Computed values

When vanadium-site Mn (Mn_V) in WV2O6 [P42/mnm] (1/8 substitution) is calculated with HSE06 (remark: doubtful: it includes the strain energy of another functional's geometry), the substitution energy is 2.89 eV.
We ran r2SCAN on neutral antisite vanadium on the Au sublattice in Nb2VAu2 [I4/mmm] (25 atoms per supercell) and found that its density of states within about 0.4 eV of the Fermi level is 0.809 states/eV per atom.